Computed values

The reaction HfCp(NMe2)3 → C11H22HfN3* + H* (by C-H scission; HfCp(NMe2)3 = (cyclopentadienyl)tris(dimethylamido)hafnium) at a full inhibitor layer of trimethoxy(phenyl)silane (bound by SiPh(OMe)3 → SiC9H13O3* + ½ H2; 1.3 per nm²), less one molecule per cell, on W(110) (clean surface) (surface cell area 1.48 nm², p = 10 Pa) was studied in transition-state theory on optB88-vdW//r²SCAN+rVV10 (remark: not checked against measurements; a spectator ligand has slipped on or left its metal; an unconfirmed saddle; with estimated vibrations), where its log10(k_−1/s⁻¹) for the reverse step at 250 °C equals 2.5. Within transition-state theory on rev-vdW-DF2//r²SCAN+rVV10, the reaction SiH2(NEt2)2 → SiH(NEt2)2* + H* (SiH2(NEt2)2 = bis(diethylamino)silane) at a full inhibitor layer of aniline (bound by aniline → C6H6N* + ½ H2; 1.9 per nm²), less one molecule per cell, on Ru(0001) (clean surface) (surface cell area 1.57 nm², p = 10 Pa) (remark: not checked against measurements; from a constrained structure, not a true saddle; with estimated vibrations) is found to have a log10(k_−1/s⁻¹) for the reverse step at 250 °C of 11.0 and a log10 of the reaction probability per impingement at T = 250 °C of 0.0. Within transition-state theory on optB88-vdW//r²SCAN+rVV10, the reaction [C6H6N]* + WCl5 → Cl* + [C6H6N]WCl4 at a full inhibitor layer of aniline (bound by aniline → C6H6N* + ½ H2; 4.5 per nm²) on bare TiN(100) (1.78 nm² cell, gas at 10 Pa) (remark: not checked against measurements; an inhibitor lifts off the surface, over an unknown barrier; from a constrained structure, not a true saddle; in the adsorbed product the ligand only bridges to the surface; with estimated vibrations) is found to have a log10(k_−1/s⁻¹) for the reverse step at 400 °C of 11.1. The reaction MoOCl3* + H2 → MoHOCl2* + HCl on OH-terminated a-HfO<sub>2</sub> (6.7 groups/nm²) with MoOCl<sub>4</sub> dissociatively chemisorbed as MoOCl<sub>3</sub>* + Cl* (surface cell area 1.19 nm², p = 10 Pa) was studied in transition-state theory on HSE06-D3(BJ)//r²SCAN+rVV10 (remark: not checked against measurements; a lower path may exist; one patch of a glass that a learned potential made; other bonds change too; the precursor's own reaction is doubtful; the reference surface relaxed to a lower form), where its log10(k_−1/s⁻¹) for the reverse step at 250 °C equals 5.9. Within transition-state theory on r²SCAN+rVV10, the reaction O-H* + Mo(NtBu)2(NMe2)2 → O-Mo(NtBu)2(NMe2)* + HNMe2 (Mo(NtBu)2(NMe2)2 = bis(tert-butylimido)bis(dimethylamido)molybdenum) at a full inhibitor layer of acetylacetone (enol) (bound by Hacac + OH* → C5H7O2* + H2O; 3.6 per nm²) on a-Al<sub>2</sub>O<sub>3</sub> with an OH site density of 7.2 sites/nm² (surface cell area 1.11 nm², p = 10 Pa) (remark: not checked against measurements; a surface atom is drawn up, over an unknown barrier; an unconfirmed saddle; one patch of a glass that a learned potential made; the slab has a lower form; with estimated vibrations) is found to have a log10(k_−1/s⁻¹) for the reverse step at 250 °C of 9.7 and a log10 of the reaction probability per impingement at T = 250 °C of -17.6.